{"compound": "trigonal Pt8Ag", "space_group": "P-31m", "method": "DFT-LDA", "theoretical band gap [eV]": 0.00}
{"compound": "hexagonal CdZn2S2Se", "space_group": "P63mc", "system": "(10-10) surface plane, 3.4 Å film", "method": "vdW-DF3-opt2", "theoretical band gap [eV]": 2.04}